Simulation summary

Calculations on a (001)-oriented CsRb2Hf3Ge3TaO16 surface (space group Cm, #8) with r2SCAN meta-GGA yield a surface energy γ of 0.66 J/m².